First-principles data

Q: What does PBE give for Ga2AlP3 [I-4m2, #119]?
A: The elastic stiffness constant C13 is 55.41 GPa, the elastic stiffness constant C33 is 124.6 GPa, the elastic stiffness constant C44 is 62.89 GPa, the ν_VRH is 0.239, the H_V (empirical estimate) is 7.520 GPa and the v_L (polycrystal) is 6.495 km s⁻¹.